Calculations on Se substituting for Cl in CsLaAsCl (R3m) (1 in 7) with GGA-PBEsol (remark: doubtful) yield a net spin magnetisation per cell of 0.210 μB and a highest spin moment of any atom of 0.018 μB. Calculations on yttrium titanium nickel oxide (Y<sub>4</sub>Ti<sub>3</sub>NiO<sub>12</sub>) (P-1, No. 2) with GGA-PBE (remark: not the ground state; doubtful) yield an electronic DOS in a window of about ±0.4 eV centered on the Fermi energy of 0.337 states/eV per atom, a spin polarization near the Fermi level of 7.66 %, a highest spin moment of any atom of 1.177 μB and an E<sub>mix</sub> (ref. YTiO<sub>3</sub> and YNiO<sub>3</sub>, both Pnma) of -97.19 meV per atom. Calculations on a N atom occupying an O lattice site (NO) (next to 2 Si and 1 Sn) in O<sub>8</sub>Si<sub>3</sub>Sn (Cmmm, No. 65) (6.25% N doping) with LDA yield a net spin magnetisation per cell of 1 μB. With GGA-PBEsol, we obtain for BrKPTi (R3m, No. 160) a lattice parameter a of 3.779 Å, a unit-cell parameter c of 22.71 Å, a volumetric mass density of 3.510 g/cc, a ⟨d<sub>NN</sub>⟩ of 2.708 Å and a minimum nearest-neighbour distance of 2.431 Å. Calculations on cesium rubidium cadmium bromide (CsRbCd<sub>2</sub>Br<sub>6</sub>) (Fm-3m, No. 225) with r²SCAN (remark: doubtful: the cell and its end members may not have kept one structure) yield an E<sub>mix</sub> (ref. CsCdBr<sub>3</sub> and RbCdBr<sub>3</sub>, both Pm-3m) of 0.313 meV per atom. Calculations on the (010) surface of TiTaNbMo3 (Cmm2) (4.5 Å film) with LDA yield a specific surface energy of 2.74 J/m^2. With PBEsol+D3(BJ), we obtain for a neutral missing Bi atom (VBi) (next to 6 Ba and 3 Na) in Na-Ba-Bi compound NaBaBi (P31m, No. 157) (calculated in a cell of 27 atoms) (remark: doubtful: the moment doesn't fit the electron count, so bands are partly filled on this k-mesh) a net spin magnetisation per cell of 0.710 μB and a highest spin moment of any atom of 0.081 μB. Calculations on HfO<sub>8</sub>Si<sub>2</sub>Ti (Immm, No. 71) with MACE-MPA-0+D3(BJ) (machine-learned potential) yield an E<sub>mix</sub> (ref. TiSiO<sub>4</sub> and HfSiO<sub>4</sub>, both Cmmm) of 7.881 meV per atom. Calculations on a P atom occupying a S lattice site (PS) (site 1 of 3) in tantalum palladium sulfide (Ta<sub>2</sub>PdS<sub>6</sub>) (C2/m, No. 12) (substitution level 1/18) with PBE+D3(BJ) yield a lattice parameter a of 11.46 Å, a b lattice parameter of 3.237 Å, a unit-cell parameter c of 9.913 Å, an avg. dopant–NN distance (3 neighbors) of 2.523 Å and a change in cell volume per atom of -0.542 %. Calculations on a (0001) slab of α-quartz-type BeF<sub>2</sub> (film thickness 7.0 Å) with GGA-PBE yield a conduction band minimum below the vacuum level of 1.95 eV. Calculations on Cd<sub>4</sub>O<sub>3</sub>S (Pm-3m, No. 221) with MACE-MPA-0 (machine-learned potential) yield an atomic volume of 15.3 Å³/atom. With r²SCAN, we obtain for a B atom occupying a C lattice site (BC) in CSi<sub>5</sub> (I-4m2, No. 119) (substitution level 1/5) a substitution energy of -0.58 eV. Calculations on Ir substituting for Rh in LiRhF6 (R-3) (1 in 4) with GGA-PBEsol (remark: doubtful: a missing or small moment may come from starting with too little spin, or none) yield an electronic DOS in a window of about ±0.4 eV centered on the Fermi energy of 0.902 states/eV per atom, a net spin magnetisation per cell of 0.000 μB and a highest spin moment of any atom of 0.000 μB. Experimentally, O2Sn (P42/mnm) has an ionisation energy of 7.9 eV. Calculations on a (100) slab of anatase-type O<sub>2</sub>Sn (film thickness 8.0 Å) with r²SCAN yield a valence band maximum below the vacuum level of 7.13 eV. Calculations on a (110) slab of half-Heusler NiSbSc (film thickness 14.9 Å) with GGA-PBEsol yield a valence band maximum below the vacuum level of 3.92 eV. With r²SCAN, we obtain for a neutral missing P atom (VP) (next to 3 Ag and 6 Ca) in Ag<sub>3</sub>AsCa<sub>3</sub>P<sub>2</sub> (P3, No. 143) (calculated in a cell of 27 atoms) (remark: doubtful: the moment doesn't fit the electron count, so bands are partly filled on this k-mesh) a net spin magnetisation per cell of 0.555 μB and a highest spin moment of any atom of 0.028 μB.